First-principles data

## non-crystalline In–Ga–Zn oxide with [In]:[Ga]:[Zn] = 5:1:6, O atom (bonded to 1 Ga and 3 Zn; to 1 Ga and 2 Zn without the defect; 3.95 Å from the defect) at interstitial H (charge -1; as a hydroxyl; nearest metals Zn at 2.4 Å, Zn at 2.5 Å, Zn at 2.5 Å, Ga at 2.7 Å and In at 2.8 Å)
HSE06 on r²SCAN geometries results
remark: such values missed their lab check; a learned potential made the glass; it may ionize in a larger cell; metals trap two of the electrons, and in HSE06 such forms are almost never as stable as charge +1; includes a lasting rearrangement of the glass; the sign means little, as η is near 1
¹⁷O QCC (C_Q): -1.72 MHz

## fluorite-type CoSi2, silicon antisite on the cobalt site (SiCo)
PBEsol results
remark: not checked against measurements
one third of the trace of the isotropic elastic dipole tensor, Tr(P)/3 (positive if the defect expands the lattice): 9.2 eV

## the aqueous equilibrium [Pt(NH3)3(H2O)]²⁺ + NH3 ⇌ [Pt(NH3)4]²⁺ + H2O
PBE0-D3(BJ)/SMD//B3LYP-D4 with 12 explicit outer waters results
remark: the same calculation in ωB97M-V/SMD missed its lab check; the method's mean absolute error on like measurements is 2.2 log units
lg K for complex formation at 25 °C: 10.6

## neutral complex [Hf(C2O4)(OH)2(H2O)3] in water, pentagonal bipyramidal, singlet, ligand bound by 2 carboxyl O; ligand, in any protonation state: oxalate
B3LYP-D4/C-PCM with 12 explicit outer waters results
mean Hf–O_carboxyl distance: 2.203 Å
mean Hf–OH bond distance: 2.052 Å
average Hf–OH₂ bond length: 2.259 Å
number of solute–outer water hydrogen bonds with the solute as donor: 7
number of hydrogen bonds donated to the solute by outer-shell water molecules: 5